Crystal	Symmetry	System	Method	Remark	Surface energy γ [J m⁻²]
Tb2PdAg	P4/mmm	(102) surface	r2SCAN	-	1.02
orthorhombic calcium magnesium silicide (CaMgSi)	Pnma	(1 0 0) surface plane	r2SCAN+rVV10	-	1.02
monoclinic Be8Sn8BiAs12P3	C2	(0 0 1) surface plane	r2SCAN	-	0.89
hübnerite (manganese tungsten oxide)	-	(0 1 0) surface plane	r2SCAN+U	-	0.53
orthorhombic LiNi2O4	Imma	(1 1 0) surface plane	r2SCAN	may be polar	1.18
trigonal ordered Zr0.25Ti0.75As	P3m1	(01-12) surface plane	r2SCAN	-	1.38
Th2Ge	I4/mcm	(321) surface	r2SCAN	-	1.41
orthorhombic NaSr5Tl6	Immm	(1 2 3) surface plane	r2SCAN	-	0.55